Computed values

Neutral Rh_Nb (next to 2 Nb, 2 Rh and 4 Ta) in tetragonal Ta2Nb5Rh [#139] (32-atom cell) was studied in HSE, where its mean density of states in a window of roughly ±0.4 eV centred on E_F equals 0.633 states/eV per atom.
Within EAM (force field), trigonal CoNi3Cu2(11-20) [#156] (4.9 Å film) is found to have a surface energy γ of 1.96 J m-2.